DFT results

compound, method, remark, result
AuGa2–AlSb(001) interface, r2SCAN with HSE06 band edges, this method failed a lab check: a barrier's change between two contacts on one III–V crystal; this method failed a lab check: a barrier's change between two nitrides or other such compounds on Si or Ge, Ec − EF at the interface 1.12 eV; EF − Ev at the interface 0.45 eV
TiNi2Ga–Si(110) interface, r2SCAN with HSE06 band edges, this method failed its lab check, Ec − EF at the interface 0.38 eV; EF − Ev at the interface 0.74 eV
Ir(100) [Fm-3m]/TiO2(112) [I41/amd] interface, r2SCAN+rVV10 with HSE06 band edges, this method failed a lab check: a barrier's change between two metals on one substrate, Ec − EF at the interface 0.40 eV; EF − Ev at the interface 3.19 eV
InP/a-Dy0.8Zn0.2O1.4 interface, r2SCAN with hybrid band edges, a learned potential made the glass; this method failed its lab check; 4f levels left out, conduction band discontinuity ΔEc (positive if higher in Dy0.8Zn0.2O1.4) 1.962 eV; valence band discontinuity ΔEv (positive if higher in InP) 1.799 eV